First-principles data

InAs (F4̄3m), Y replacing In at the coherent twin interface with (111) twin plane, twinned by rotation, not reflection, net charge 0 by DFT-r2SCAN => Bader charge of Y at the site nearest the fault plane 1.82 e, shortest interatomic distance from Y at the site adjacent to the fault plane (closest site) 2.759 Å, QTAIM charge of Y at a site remote from the fault 1.82 e, nearest-neighbor distance of Y far from the fault 2.762 Å, ΔV_rel at a site remote from the fault plane 11.2 Å3
dissociative electron attachment to gas-phase CoH yielding H⁻ and Co by r²SCAN-D4//ωB97X-D3(BJ) (remark: not checked against measurements) => thermochemical onset at 0 K 1.94 eV
transition state in the aqueous oxidation of the Si-H bond of Si-H at a corner of a ten-atom cage cut from silicon and capped with H, as on a (111) face (a cluster model of silicon) by peracetic acid, 3 further explicit waters, etchant at 1 mol/L, one-step oxidation; at this point: Si-O forms, H-O forms, Si-H breaks, O-O breaks and 4 H transfers by ωB97M-V/SMD//B3LYP-D4 (remark: probably too high, as this functional overestimates saddles with a long O-O bond) => Wiberg index of the scissile Si–H bond to the leaving group 0.64, IAO-derived charge of the silicon center 0.06 e, leaving H atom charge (IAO) 0.02 e, bond order (Wiberg) of the nascent Si–O bond 0.11
gas-phase dissociation GeH2(NMe2) → GeH(NMe2) + H by CCSD(T)//ωB97X-D3(BJ) (remark: not checked against measurements) => 0 K bond dissociation energy 1.65 eV
one Pt atom on free-standing pristine graphene, at 2% biaxial tension by RPBE on r²SCAN+rVV10 geometries (remark: not checked against measurements; assumes that the spin changes freely) => permeation barrier across the sheet, referenced to the landing site 8.73 eV
CHOH* → HCO* + H* on Ni/Si-terminated NiSi(111) by RPBE//rev-vdW-DF2 => activation energy from the adsorbed reactant 0.48 eV
reaction Mo(PhEt)2(g) + 16 O2(g) → Mo(s) + 16 CO2(g) + 10 H2(g), PhEt: ethylbenzene by optB88-vdW//rev-vdW-DF2 (remark: this method missed its lab check, putting depositions too far uphill) => ΔE_elec of reaction -62.63 eV, ΔG at 200 °C with each gas at 1 bar -68.92 eV, ΔG at 300 °C with each gas at 1 bar -69.94 eV, ΔG at 400 °C with each gas at 1 bar -71.00 eV
Ti₃O₅ (C2/m) by optB88-vdW//rev-vdW-DF2 (remark: not checked against measurements) => Δ_fG at T = 200 °C, harmonic, referenced to Ti(s) + O₂(g) at p(O₂) = 1 bar -2.931 eV per atom, Δ_fG at T = 300 °C, harmonic, referenced to Ti(s) + O₂(g) at p(O₂) = 1 bar -2.872 eV per atom, Δ_fG at T = 400 °C, harmonic, referenced to Ti(s) + O₂(g) at p(O₂) = 1 bar -2.813 eV per atom